Calculated properties

Ir2InB (Imm2) / r2SCAN / shear modulus 87.4 GPa / Young's modulus 232 GPa / Poisson ratio 0.33 / density 14.9 g/cm³ / hydrostatic bulk modulus 224 GPa / universal anisotropy index 1.1
SrLaPt2 (P21/m) / r2SCAN / shear modulus 26.1 GPa / Young's modulus 69.5 GPa / Poisson ratio 0.33 / density 9.87 g/cm³ / hydrostatic bulk modulus 69.4 GPa / universal anisotropy index 0.44